{"formula": "cristobalite-like germanium diselenide", "sg": "I-42d, no. 122", "case": "Ag_Ge defect", "xc": "DD-RSH-CAM", "remark": "this charge state isn't settled", "distance from the Ag atom to its nearest neighbour, Se (charge +3) [Å]": 2.72, "displacement of the Ag atom from the lattice site (charge +3) [Å]": 1.71, "distance from the Ag atom to its nearest neighbour, Se (charge +2) [Å]": 2.62, "displacement of the Ag atom from the lattice site (charge +2) [Å]": 1.90, "distance from the Ag atom to its nearest neighbour, Se (charge +1) [Å]": 2.55, "displacement of the Ag atom from the lattice site (charge +1) [Å]": 1.80}
{"formula": "As2Se3", "sg": "C2/m", "case": "interstitial Ag", "xc": "r2SCAN+rVV10", "distance from the Ag atom to its nearest neighbour, Se (charge +1) [Å]": 2.73, "distance from the Ag atom to its nearest neighbour, Se (charge -1) [Å]": 2.67, "distance from the Ag atom to its nearest neighbour, As (charge -3) [Å]": 2.54}